| formula | case | method | remark | Fermi contact term for ⁶⁹Ga [MHz] | b(⁶⁹Ga) (axial hf term, A∥ = a + 2b) [MHz] |
|---|---|---|---|---|---|
| alpha-GaN | germanium substitutional on nitrogen, charge 0, spin 1/2, about C1 symmetry, nucleus: Ga with 4 N at 1.93 to 1.95 Å, 5.0 Å from the atom with the most spin | hybrid DFT (HSE06) | the isotropic part lacks core polarization | 24.9 | 3.45 |